First-principles data

With hybrid DFT (HSE06), we obtain for the (010) surface of Na2US3 (C2/m) (11.9 Å film) an ionization potential of 5.3 eV. Calculations on AuCu3Sn2Bi2 (P3m1) with DFT (r2SCAN) yield an energy of formation of 0.0 eV per atom. Calculations on RbNbI5Cl (P1) with DFT-PBEsol yield a volume of 38 Å³ per atom. With DFT-PBEsol, we obtain for the (111) surface plane of Zr3Sn (Pm-3m) (15.3 Å film) a work function of 4.2 eV.